| crystal | space group | system | method | remark | result |
|---|---|---|---|---|---|
| InAlSbBi (11$\bar{2}$0) | R3m | slab thickness = 6.9 Å | PBE+D3(BJ) | doubtful: the gap is so narrow that the bands may be crossed or inverted | calculated E$_g$ (direct) 0.409 eV |
| ordered Mg$_{0.5}$Zn$_{0.5}$O | Amm2 | boron substitutional on zinc (site 3 of 3), 1 out of 6 | PBEsol+D3(BJ) | doubtful: it includes the strain energy of another functional's geometry | ΔE$_{sub}$ 2.28 eV |
| Pb$_3$Si$_2$C$_3$ | - | arsenic substitutional on lead (next to 1 C) in a sheet, As doping level: 8.33% | optB88-vdW | doubtful | work function φ 4.26 eV |
| ordered PbS$_{0.5}$Se$_{0.5}$ (11$\bar{2}$0) | R$\bar{3}$m | slab thickness = 8.6 Å | r2SCAN meta-GGA | doubtful: it includes the strain energy of another functional's geometry | surface energy per unit area 0.30 J m-2 |